{"compound": "HfZn₂O₄", "space_group": "C2/m", "method": "HSE06+BSE", "n at 589 nm including e–h interaction": 2.014}
{"compound": "SnHfO₄", "space_group": "Cmmm", "method": "HSE06+BSE", "n at 589 nm including e–h interaction": 2.082}
{"compound": "Ca₂SiF₈", "space_group": "C2/m", "method": "HSE06+BSE", "n at 589 nm including e–h interaction": 1.516}
{"compound": "tetragonal hafnium oxide", "system": "-1.5% biaxial strain in the (110) plane", "method": "HSE06+BSE", "n at 589 nm including e–h interaction": 2.265, "experiment": "unstrained HfO2 (phase not stated): refractive index 1.95 (infrared)"}